First-principles data

amorphous SiO2 with 4.1 OH per nm², reaction O-H* + Hf(MeCp)2Me2 → O-Hf(MeCp)2Me* + CH4 (Hf(MeCp)2Me2 = dimethylbis(methylcyclopentadienyl)hafnium) at a full inhibitor layer of acetic acid (bound by AcOH + OH* → C2H3O2* + H2O; 3.4 per nm²), 1.45 nm² cell by optB88-vdW//r2SCAN+rVV10 (remark: not checked against measurements; one patch of a glass that a learned potential made; the slab has a lower form) -> transition-state energy relative to the separated reactants 0.48 eV, ΔE‡ (from the adsorbed state) 1.61 eV, shift of the transition-state energy by the inhibitor, inhibited less uninhibited surface, each at its best site 1.26 eV, net reaction energy with reactants and products at infinite separation -1.28 eV